Calculated properties

Crystal & Space group & System & Theory & Remark & Specific surface energy [J m-2] \\
\hline
(0 1 0)-oriented Co1 Fe3 surface & Cmmm & 6.0 Å thin film & DFT (r2SCAN) & doubtful: it includes the strain energy of another functional's geometry & 2.58 \\